Computed values

crystal  space group  method  formation energy from the elements [eV per atom]
SrMn(CO3)2  R-3  r²SCAN+U  -2.18